tetragonal intermetallic ScNbPd$_6$ in No. 123 by rMS-RPBEl => density of states within about 0.4 eV of the Fermi level 0.419 states/eV per atom
LaSc4Ni5 in P4/mmm by DFT (PBEsol) => volume 16.2 Å³/atom
Mg2Zn3Se4Te in R3m, (11-20) surface, 8.2 Å film by HSEsol+SOC => ionization potential 6.22 eV
SnSiGe2 in Imm2, (110) surface, 11.8 Å film, hydrogen-capped by DFT (r2SCAN) => electron affinity 3.46 eV
Ti12InSn3 in Pmmm by WC => density of states within about 0.4 eV of the Fermi level 1.525 states/eV per atom
tetragonal intermetallic PtCo$_3$Al$_4$ in No. 123 by PET-OMat-S (machine-learned potential) => volume 12.4 Å³/atom
tetragonal intermetallic Mg$_5$In$_4$Ga in No. 123, Cd dopant on an In site (site 2 of 2), substituted fraction x = 1/16 by r²SCAN+rVV10+SOC => density of states within about 0.4 eV of the Fermi level 0.349 states/eV per atom
orthorhombic intermetallic Ag$_5$CuSn$_2$ in No. 42, Zn dopant on an Ag site (site 2 of 5), substituted fraction x = 1/20 by DFT (r2SCAN) => lattice constant a 9.343 Å, lattice constant b 11.93 Å, lattice constant c 10.36 Å, mean distance from the doped site to its 12 nearest neighbours 2.950 Å, change in volume per atom -0.269 %
trigonal barium scandium sulfide (BaSc$_2$S$_3$) in No. 164, (11-20) surface plane, 7.6 Å thick layer by vdW-DF3-opt2 (remark: doubtful: it includes the strain energy of another functional's geometry) => surface energy 0.95 J/m2
monoclinic intermetallic SrMg$_7$Al$_5$ in No. 8 by optB86b-vdW => density of states within about 0.4 eV of the Fermi level 0.398 states/eV per atom
(001)-oriented monoclinic MgSnSi$_2$O$_6$ surface in No. 15, 5.1 Å thick layer by DFT (LDA) => computed smallest direct gap 4.380 eV
Ag3TeS3 in P21/m, P substituting for S (site 3 of 3), 1 in 12 by BEEF-vdW => density of states within about 0.4 eV of the Fermi level 0.208 states/eV per atom
monoclinic intermetallic AgCuNiSn in No. 11 by hybrid DFT (HSE06) => density of states within about 0.4 eV of the Fermi level 0.266 states/eV per atom
tetragonal intermetallic Pd$_3$Al in No. 140, neutral interstitial C atom, 32-atom supercell by hybrid DFT (HSE06) => density of states within about 0.4 eV of the Fermi level 0.261 states/eV per atom
intermetallic Sr$_2$Ag$_6$Sn, (10-10) surface slab, ca. 10 Å thick, in the ordered crystal's own setting, outermost Ag sites occupied by Cu by DFT (PBEsol) => work function 2.97 eV
ScVIr6 in P4/mmm by DFT (r2SCAN) => volume 14.5 Å³/atom